First-principles data

| Formula | Space group | Theory | Result |
|---|---|---|---|
| Hf3Co2Si3 | Cmcm | r²SCAN | log moment slope with log volume 3.53; hydrostatic bulk modulus 177 GPa |
| Ga7 Ge1 Sr2 | P-4m2 | r²SCAN | elastic constant (C11) 75.4 GPa; elastic constant (C12) 60.2 GPa; elastic constant (C13) 34.9 GPa; elastic constant (C33) 114 GPa; elastic constant (C44) 43.9 GPa; elastic constant (C66) 28.6 GPa |